Crystal	Case	Method	Remark	IP [eV]
InBi₂SbTe₆	neutral Te monovacancy (next to 1 Bi and 2 Sb) in a sheet, 20-atom supercell	GGA-PBE	doubtful	4.59